Mo(110), with half a layer of O in threefold hollows (2×1), surface O atom (bonded to 3 Mo, and to Sn of the adsorbate; 0.1 Å above the adsorbate-free surface's top heavy atom; one of 2 alike) beside intact adsorbed Sn(NMe2)4, coverage 0.89 per nm²
functional: r²SCAN+rVV10
smallest bond length d(O–Mo): 2.08 Å
longest O–Mo bond length: 2.15 Å
O–Sn(ads) bond length: 2.34 Å